r²SCAN run on zirconium at the coincidence-lattice interface between the (111) face of Cu and the (0001) face of Ti, substituting on the most compressed Cu site, solute coverage 1 atom/0.66 nm², coincidence of 4:3 surface cells, twist angle 30°, in-plane strain in Ti of -0.6% and -0.6% (remark: not checked against measurements; an idealized interface, with no sites tried inside the Ti) finished: solute segregation energy, referenced to a substitutional site in bulk Cu (negative values favour segregation) = -0.04 eV
r²SCAN run on Y at the Cu(111)/β-Si₃N₄(0001) coincidence interface, substituting on the most compressed Cu site, one solute atom per 0.50 nm², matched at 9:1 surface cells, rotated by 0°, Si₃N₄ strained by -0.3% and -0.3% (remark: not checked against measurements; an idealized interface, with no sites tried inside the Si3N4) finished: solute segregation energy, referenced to a substitutional site in bulk Cu (negative values favour segregation) = 0.47 eV